Simulation summary

Compound & System & Method & Result \\
\hline
aqueous [Fe(H2O)6]²⁺ & octahedral, quintet & ωB97M-V/SMD//B3LYP-D4 with no outer waters & intrinsic atomic orbital partial charge on iron 1.45 e; mean IAO charge of the aqua ligands 0.09 e; net atomic charge of the most positive H from IAO population analysis 0.437 e; spin population on Fe 3.80 \\
[Fe(H$_{3}$SiO$_{4}$)$_{2}$(H$_{2}$O)$_{4}$]+ in aqueous media & octahedral, sextet, ligand bound by 2 O, protonated at O ×6; ligand, in any protonation state: silicate & ωB97M-V/SMD//B3LYP-D4 with no outer waters & intrinsic atomic orbital partial charge on iron 1.92 e; average net charge per H$_{3}$SiO$_{4}$ ligand from IAO population analysis -0.61 e; mean IAO charge of the aqua ligands 0.08 e; net atomic charge of the most positive H from IAO population analysis 0.442 e; spin population on Fe 4.31 \\
[Fe(C$_{2}$H$_{6}$O$_{2}$)(H$_{2}$O)$_{4}$]³⁺ dissolved in water & octahedral, sextet, ligand bound by 2 alcohol OH, protonated at coordinated alcohol O ×2; ligand, in any protonation state: ethylene glycol & ωB97M-V/SMD//B3LYP-D4 with no outer waters & intrinsic atomic orbital partial charge on iron 2.00 e; intrinsic atomic orbital charge on the ethylene glycol ligand 0.34 e; mean IAO charge of the aqua ligands 0.17 e; net atomic charge of the most positive H from IAO population analysis 0.462 e; spin population on Fe 4.39 \\
[Fe(C$_{6}$H$_{5}$N$_{3}$)(OH)(H$_{2}$O)$_{4}$]2+ in water & octahedral, sextet, ligand bound by 1 ring N, protonated at ring N; ligand, in any protonation state: benzotriazole & ωB97M-V/SMD//B3LYP-D4 with no outer waters & intrinsic atomic orbital partial charge on iron 1.89 e; intrinsic atomic orbital charge on the benzotriazole ligand 0.18 e; sum of IAO atomic charges over the OH ligand -0.54 e; mean IAO charge of the aqua ligands 0.12 e; net atomic charge of the most positive H from IAO population analysis 0.447 e; spin population on Fe 4.29 \\
[Fe(C$_{5}$H$_{7}$O$_{2}$)(H$_{2}$O)$_{4}$]2+ in water & octahedral, sextet, ligand bound by 2 carbonyl O; ligand, in any protonation state: acetylacetonate & ωB97M-V/SMD//B3LYP-D4 with no outer waters & intrinsic atomic orbital partial charge on iron 1.94 e; intrinsic atomic orbital charge on the acetylacetonate ligand -0.45 e; mean IAO charge of the aqua ligands 0.13 e; net atomic charge of the most positive H from IAO population analysis 0.449 e; spin population on Fe 4.33 \\
[Fe(C$_{2}$H$_{7}$O$_{7}$P$_{2}$)(OH)(H$_{2}$O)$_{4}$]+ in aqueous media & octahedral, sextet, ligand bound by 1 phosphoryl O, protonated at alcohol O and phosphoryl O ×3; ligand, in any protonation state: 1-hydroxyethane-1,1-diphosphonate & ωB97M-V/SMD//B3LYP-D4 with no outer waters & intrinsic atomic orbital partial charge on iron 1.94 e; intrinsic atomic orbital charge on the 1-hydroxyethane-1,1-diphosphonate ligand -0.84 e; mean IAO charge of the aqua ligands 0.10 e; sum of IAO atomic charges over the OH ligand -0.50 e; net atomic charge of the most positive H from IAO population analysis 0.446 e; spin population on Fe 4.34 \\
[Fe(C$_{6}$H$_{6}$O$_{7}$)(H$_{2}$O)$_{4}$]+ in aqueous media & octahedral, sextet, ligand bound by 1 alcohol O and 1 carboxyl O, protonated at carboxyl O ×2; ligand, in any protonation state: citrate & ωB97M-V/SMD//B3LYP-D4 with no outer waters & intrinsic atomic orbital partial charge on iron 1.88 e; intrinsic atomic orbital charge on the citrate ligand -1.24 e; mean IAO charge of the aqua ligands 0.09 e; net atomic charge of the most positive H from IAO population analysis 0.446 e; spin population on Fe 4.28 \\
[Fe(C$_{3}$H$_{3}$O$_{4}$)(H$_{2}$O)$_{5}$]2+ in water & octahedral, sextet, ligand bound by 1 carboxyl O, protonated at carboxyl O; ligand, in any protonation state: malonate & ωB97M-V/SMD//B3LYP-D4 with no outer waters & intrinsic atomic orbital partial charge on iron 1.97 e; intrinsic atomic orbital charge on the malonate ligand -0.54 e; mean IAO charge of the aqua ligands 0.12 e; net atomic charge of the most positive H from IAO population analysis 0.452 e; spin population on Fe 4.37 \\
aqueous [Fe(NH3)(OH)(H2O)4]²⁺ & octahedral, sextet & ωB97M-V/SMD//B3LYP-D4 with no outer waters & intrinsic atomic orbital partial charge on iron 1.90 e; intrinsic atomic orbital charge on the ammonia ligand 0.19 e; mean IAO charge of the aqua ligands 0.12 e; sum of IAO atomic charges over the OH ligand -0.55 e; net atomic charge of the most positive H from IAO population analysis 0.448 e; spin population on Fe 4.30 \\
[FeF$_{4}$(H$_{2}$O)$_{2}$]⁻ anion in water & octahedral, sextet & ωB97M-V/SMD//B3LYP-D4 with no outer waters & intrinsic atomic orbital partial charge on iron 1.97 e; mean IAO charge of the coordinated fluorine atoms -0.78 e; mean IAO charge of the aqua ligands 0.07 e; net atomic charge of the most positive H from IAO population analysis 0.427 e; spin population on Fe 4.35 \\
[Fe(C$_{4}$H$_{5}$NO$_{2}$)(OH)(H$_{2}$O)$_{4}$]2+ in water & octahedral, sextet, ligand bound by 1 carbonyl O, protonated at amide N; ligand, in any protonation state: succinimidate & ωB97M-V/SMD//B3LYP-D4 with no outer waters & intrinsic atomic orbital partial charge on iron 1.92 e; intrinsic atomic orbital charge on the succinimidate ligand 0.12 e; mean IAO charge of the aqua ligands 0.12 e; sum of IAO atomic charges over the OH ligand -0.53 e; net atomic charge of the most positive H from IAO population analysis 0.449 e; spin population on Fe 4.32 \\
[FeI(H$_{2}$O)$_{5}$]2+ in water & octahedral, sextet & ωB97M-V/SMD//B3LYP-D4 with no outer waters & intrinsic atomic orbital partial charge on iron 1.82 e; IAO partial charge on coordinated I -0.50 e; mean IAO charge of the aqua ligands 0.13 e; net atomic charge of the most positive H from IAO population analysis 0.453 e; spin population on Fe 4.28 \\
[Fe(CN)$_{5}$(H$_{2}$O)]²⁻ dissolved in water & octahedral, doublet, ligand bound by 5 C; ligand, in any protonation state: cyanide & ωB97M-V/SMD//B3LYP-D4 with no outer waters & intrinsic atomic orbital partial charge on iron 1.01 e; average net charge per CN ligand from IAO population analysis -0.64 e; net charge on the water ligand from IAO population analysis 0.18 e; net atomic charge of the most positive H from IAO population analysis 0.442 e; spin population on Fe 1.09 \\
[Fe(C$_{3}$H$_{4}$N$_{2}$)(H$_{2}$O)$_{5}$]2+ in water & octahedral, quintet, ligand bound by 1 ring N, protonated at ring N; ligand, in any protonation state: imidazole & ωB97M-V/SMD//B3LYP-D4 with no outer waters & intrinsic atomic orbital partial charge on iron 1.43 e; intrinsic atomic orbital charge on the imidazole ligand 0.14 e; mean IAO charge of the aqua ligands 0.09 e; net atomic charge of the most positive H from IAO population analysis 0.434 e; spin population on Fe 3.79 \\
[Fe(NH$_{3}$)$_{3}$(OH)(H$_{2}$O)$_{2}$]2+ in water & octahedral, sextet & ωB97M-V/SMD//B3LYP-D4 with no outer waters & intrinsic atomic orbital partial charge on iron 1.87 e; IAO group charge q(NH₃), mean per ammine ligand 0.17 e; mean IAO charge of the aqua ligands 0.10 e; sum of IAO atomic charges over the OH ligand -0.59 e; net atomic charge of the most positive H from IAO population analysis 0.439 e; spin population on Fe 4.29 \\
[Fe(S$_{2}$O$_{3}$)(H$_{2}$O)$_{5}$]+ in aqueous media & octahedral, sextet, ligand bound by 1 S; ligand, in any protonation state: thiosulfate & ωB97M-V/SMD//B3LYP-D4 with no outer waters & intrinsic atomic orbital partial charge on iron 1.81 e; net charge on the S$_{2}$O$_{3}$ ligand from IAO population analysis -1.32 e; mean IAO charge of the aqua ligands 0.10 e; net atomic charge of the most positive H from IAO population analysis 0.449 e; spin population on Fe 4.26 \\